LiMn$_{2}$VS$_{4}$ (I$\bar{4}$2m) | DFT (PBE) | crystallographic density D$_{x}$: 3.01 g/cm³ | energy above the lowest-energy combination of other phases: 109 meV atom⁻¹ | atomisation energy per atom: 4.17 eV per atom
BaU$_{2}$Te$_{4}$ (Cmcm) | DFT (PBE) | formation enthalpy: -0.93 eV per atom
SrCu2Cd(CN)6 (P1) | r2SCAN meta-GGA | net spin moment: 0.00 Bohr magnetons per atom
Mg$_{4}$Mn$_{5}$(AsO$_{4}$)$_{6}$ (P2$_{1}$/c) | PBEsol+U | static dielectric constant: 7.9
VMo$_{3}$O$_{6}$ (R32) | r2SCAN+U | formation enthalpy: -2.06 eV per atom
SrCuSi2O6 (P-1) | r2SCAN+rVV10 | V/N: 13.3 Å^3/atom
Ni$_{3}$SeS (R3) | DFT (PBE) | B$_{0}$: 115 GPa
LaPtSb (P63mc) | r2SCAN meta-GGA | formation enthalpy: -1.34 eV per atom